Relaxed structures from a DFT study of a free-standing (101) film of 4 cation layers cut from polar orthorhombic (Pca21) HfO2; polar axis c, bare

They can include metastable forms, forms that only their symmetry keeps from distorting, and reference structures, such as a clean host or a free molecule. Many lattices were held, and may come from another functional. Learned potentials proposed many of the starting structures, and made any amorphous part.

A film (8 Hf and 16 O atoms), relaxed in r2SCAN+rVV10:
24
Lattice="5.0147 0 0 0 7.2581 0 0 0 19.6" pbc="T T F"
O 2.03 2.04 7.037
O 4.682 2.039 6.984
O 2.03 5.67 7.037
O 4.682 5.668 6.984
Hf 0.781 0.226 7.359
Hf 0.781 3.855 7.359
Hf 3.34 2.04 8.528
Hf 3.34 5.669 8.528
O 4.416 0.225 8.785
O 4.416 3.854 8.785
O 1.993 0.226 8.942
O 1.993 3.855 8.942
O 2.971 2.04 10.658
O 2.971 5.669 10.658
O 0.548 2.041 10.816
O 0.548 5.67 10.816
Hf 1.623 0.226 11.073
Hf 1.623 3.855 11.073
Hf 4.182 2.04 12.242
Hf 4.182 5.67 12.242
O 0.279 0.227 12.616
O 2.932 0.225 12.564
O 0.279 3.856 12.616
O 2.931 3.854 12.564
